MACE-MPA-0 (machine-learned potential) gives Sn3N4 (tin nitride) (space group I-43d) (under 20 GPa pressure) an enthalpy difference with respect to the P63/m structure of -327.5 meV/atom.